## reaction Ni(EtCp)2* → Ni(EtCp)* + (EtCp)* on Al/Ni-terminated NiAl(110) precovered with 7.3 CH3 per nm², 1.64 nm² cell
harmonic transition-state theory on rev-vdW-DF2 results
remark: this method missed its lab check on clean surfaces' barriers; the barrier may be too high, as the path starts above the reactants' lowest state; a lower path, on which other bonds change too, may exist; may be too fast, as any rise to the separated fragments isn't counted
log10 of the forward rate constant in s⁻¹ (200 °C): -14.1
log10 of the forward rate constant in s⁻¹ (300 °C): -9.5
log10 of the forward rate constant in s⁻¹ (400 °C): -6.2
log10 of the reaction probability per collision from the gas (300 °C, if the layer doesn't block it): -22.2

## monoclinic ordered Sc0.125Al0.875N [Cm], substitutional Ir impurity at the Sc site, an ordered alloy
r2SCAN with HSE06 band edges results
remark: such peaks were too low in GaN
emission peak if radiative (hole capture at charge 0): 2.17 eV

## wurtzite-structure GaN containing 8.33 at.% magnesium and 4.17 at.% tantalum relative to total cations, stress-free, one quasi-random Ga42Mg4Ta2N48 cell, uniform polarization reversal through the layered hexagonal structure
DFT-r2SCAN results
remark: not checked against measurements
switching barrier: 398.5 meV per formula unit
energy of the reversed state relative to the start, with the dopants left in place: 3.3 meV per formula unit
spontaneous polarization (half the charge switched along c): 130.2 μC/cm²

## adsorbed SiI2OCH3 on Si-terminated NbSi2(10-12) carrying 11.7 pre-adsorbed O per nm², 1.53 nm² cell
rev-vdW-DF2 results
remark: the surface itself rearranges; the layer rearranges into a lower form than its reference; may include a further rebuilding of the surface
O-Si bond length within the adsorbate: 1.78 Å
longest Si-I bond length within the adsorbate: 2.69 Å

## cubic ZnS, substitutional Ag impurity at the Zn site, in its lowest form at each charge
DFT-HSE06 results
remark: not checked against measurements
change in formation energy at a hydrostatic volume change of -1.5% (charge 0): 45 meV
change in formation energy at a hydrostatic volume change of +1.5% (charge 0): -44 meV
change in formation energy at -2% biaxial strain in the (001) plane in the most favourable orientation (charge 0): -13 meV
change in formation energy at +2% biaxial strain in the (001) plane in the most favourable orientation (charge 0): -153 meV
change in formation energy at -1% strain under uniaxial stress along [110] in the most favourable orientation (charge 0): -20 meV
change in formation energy at +1% strain under uniaxial stress along [110] in the most favourable orientation (charge 0): -41 meV

## gaseous Zn(dmp)2⁺, doublet, cation of: bis(3-dimethylaminopropyl)zinc
ωB97X-D3(BJ) results
shortest Zn-C distance (center to ligand): 1.974 Å
longest Zn-C distance (center to ligand): 2.430 Å
shortest Zn-N distance (center to ligand): 2.060 Å
longest Zn-N distance (center to ligand): 2.143 Å
C-Zn-C angle: 107 degrees
smallest C-Zn-N angle: 85 degrees

## Cr at the coincidence interface of Cu(111) with Si-terminated 3C-SiC(111), substituting for Cu 1.0 Å from the interface plane, one solute atom per 0.72 nm², matched at 13:9 surface cells, rotated by 13.9°, SiC strained by -1.4% and -1.4%
DFT-r2SCAN results
remark: not checked against measurements; an idealized interface, with no sites tried inside the SiC
segregation energy from a substitutional site in bulk Cu (negative if bound): -0.51 eV

## NO adsorbed on the Rh(111) surface precovered with 6.0 × 10^14 Cl atoms/cm², 1.01 nm² cell
RPBE//rev-vdW-DF2 results
remark: the same calculation in rev-vdW-DF2 missed its lab check on clean surfaces
adsorption energy (negative if bound): -1.54 eV
change in adsorption energy from the clean surface (positive if weaker): 0.47 eV

## cassiterite (SnO2), complex of a substitutional In impurity at the Sn site and a substitutional Nb impurity at the Sn site, in its lowest form at each charge
HSEsol results
remark: not checked against measurements
relaxation volume (charge +1, Fermi level at the valence band top): 2.7 Å³
relaxation volume (charge +1, Fermi level at the conduction band bottom): 11.3 Å³

## SiO2 layer on the (110) surface of silicon, Si atom (bonded to 3 O at 1.62 to 1.64 Å and 1 Si at 2.54 Å; 1.4 Å from the defect's centre; 2.2 Å into the amorphous SiO2 from the interface) at an O vacancy (charge 0; 0.9 Å into the amorphous SiO2 from the interface) in a stack
PBEsol ΔSCF on HSE06 geometries results
remark: atoms' shifts narrowly missed their lab check; one small model of the interface; the frozen core made Si's shifts 12% too large in test molecules; includes this model's interface dipole
core-level Si 2p binding-energy shift (relative to the mean line inside the Si without the defect): 2.58 eV
initial-state part of the Si 2p shift (relative to the mean line inside the Si without the defect): 1.52 eV
final-state (screening) part of the Si 2p shift (relative to the mean line inside the Si without the defect): 1.06 eV

## Ge(100)-(2×1):H, one H per surface dimer atom, reaction Ge-H* + Si2Cl6 → Ge-Si(SiCl3)Cl2* + HCl (ligand exchange on a hydrogen-ended surface; SiCl3 = trichlorosilyl), 1.28 nm² cell
transition-state theory on rev-vdW-DF2//r2SCAN+rVV10 results
remark: not checked against measurements
log10 of the rate of crossing the barrier in s⁻¹ (from the gas at 1 Torr, per free site, 100 °C): -13.8
log10 of the rate of crossing the barrier in s⁻¹ (from the gas at 1 Torr, per free site, 200 °C): -10.7
log10 of the rate of crossing the barrier in s⁻¹ (from the gas at 1 Torr, per free site, 300 °C): -8.6
log10 of the rate of crossing the barrier in s⁻¹ (from the gas at 1 Torr, per free site, 400 °C): -7.1
log10 of the rate constant of crossing the barrier in s⁻¹ (from the adsorbed state, 100 °C): -6.2
log10 of the rate constant of crossing the barrier in s⁻¹ (from the adsorbed state, 200 °C): -2.0

## Zn substituting for Mo at the (112)[1-10] symmetric tilt grain boundary in C11b MoSi2, 1.22 solute atoms per nm²
DFT-PBEsol results
remark: not checked against measurements
segregation energy from the same sort of site in bulk MoSi2 (negative if bound) (most stable site): -0.79 eV

## a shorted capacitor of polar (Pca21) Hf0.5Zr0.5O2 (001) between N-ended TiN(111) electrodes, 8 cation planes thick, ordered alloy, rock-salt TiN strained to fit the film, abrupt single-domain model, polarization counted from cubic fluorite, with 1/2 O added and 1/2 H added for each outermost cation at its top interface, polarized toward the top interface
PBEsol on r2SCAN+rVV10 geometries results
remark: not checked against measurements; an electrode reconstructed
out-of-plane electric field in the film (negative if it opposes the polarization): 1.4 MV/cm

## β-Si3N4(0001) with 6.0 NH2 and 6.0 NH per nm², then modified (NH2 replaced by F: 0.7 per nm²), recoil ejection of SiF from the surface, kick along the outward normal to the group SiF as a whole, which has 3 Si-N bonds to the surface and whose Si lies 2.32 Å below the highest atom, 1.50 nm² cell at 0 K, one trajectory after a recoil of 21.81 eV
r2SCAN molecular dynamics results
gain in potential energy (at 62.81 fs): 16.65 eV
gain in potential energy (at 82.31 fs): 16.09 eV
gain in potential energy (at 110.78 fs): 16.51 eV
gain in potential energy (at 145.65 fs): 16.47 eV

## CHCHCH* dissociation into C2H2* and CH* on Ir(100)
r2SCAN+rVV10//rev-vdW-DF2 results
remark: not checked against measurements
reaction energy (each species adsorbed separately): -0.71 eV

## amorphous HfSiO4, reaction Si-O + CH3OH → Si-OCH3 + H-O of one molecule with one Si-O bond, lowest found in a search over such bonds
r2SCAN+rVV10 results
remark: this method missed its lab check on reaction energies; a learned potential made the glass; the search is unsure in glasses with a metal
reaction energy (from the free gas and the empty glass, negative if favourable): -1.06 eV

## individual hydrogen adatom on the surface of monolayer 1T-HfSe2
HSE06//r2SCAN+rVV10 results
remark: the same calculation in r2SCAN+rVV10 missed its lab check on barriers; the program warned about an electronic state; may depend on the cell and k-mesh
hopping diffusion barrier in the easiest direction: 0.284 eV

## β-Ga2O3, complex of a substitutional Be impurity at the Ga site and Li at an interstitial site, charge 0, on the Ga site with 4 O at 1.84 to 1.87 Å, atom: Li with 4 O at 1.79 to 1.94 Å, 1 Ga at 2.26 Å and 1 Be at 2.27 Å, part of the defect
PBEsol ΔSCF on r2SCAN geometries results
remark: such values missed their lab check, which had only other elements
core-level Li 1s binding-energy shift (relative to Li on Ga's site at charge -2): 1.27 eV

## conversion of Al(N(CH3)2)3 and NiCl2 into Al(N(CH3)2)3Cl and NiCl (all adsorbed) on the aluminum-terminated (10-11) face of Ni2Al3
optB88-vdW//rev-vdW-DF2 results
remark: this method puts whole depositions too far uphill
reaction energy (each species adsorbed separately): 0.12 eV

## cubic ordered In0.25Al0.75As [P-43m], Ar at an interstitial site, an ordered alloy
DD-RSH-CAM results
remark: the carriers may be the host's own; a lower state may be missing; this method missed its lab check
highest stable charge: 2 e
lowest stable charge: 0.00 e

## gas-phase reaction SiH2ClNH2 + NH3 → SiH2(NH2)2 + HCl
ωB97X-D3(BJ) results
Si-N distance (new bond in the first product): 1.71 Å
Si-N Mayer bond order (new bond in the first product): 1.17
Hirshfeld charge on the Si in the first product: 0.39 e
H-Cl distance (new bond in the second product): 1.28 Å
H-Cl Mayer bond order (new bond in the second product): 0.99

## gas-phase dissociative ionization e⁻ + BBr3(NHMe2) → BBr3 + HNMe2⁺ + 2 e⁻
PBE0-D3(BJ)//ωB97X-D3(BJ) results
remark: not checked against measurements
thermochemical threshold energy at 0 K: 9.51 eV

## orthorhombic CaNiIn4 [Cmcm]
DFT-HSE06 results
remark: not checked against measurements
ballistic conductance per area (across the (111) plane): 0.527 ×10¹⁵ S/m²
ballistic conductance per area (mean over all planes): 0.472 ×10¹⁵ S/m²

## clean Ta(110) surface, surface Ta atom (bonded to 10 Ta, and to Si of the adsorbate; 0.1 Å above the adsorbate-free surface's top heavy atom) beside the adsorbed product of the step SiH3* → SiH2* + H* (earlier: SiH4 dissociates at its bond to H), coverage 0.81 per nm²
RPBE ΔSCF on r2SCAN+rVV10 geometries results
remark: its lab check passed, but had no case like this; the product may have lower forms
core-level Ta 4f7/2 binding energy (from the Fermi level, calibrated to one measured line): 22.01 eV
core-level Ta 4f7/2 binding-energy shift (relative to the substrate's own line): 0.44 eV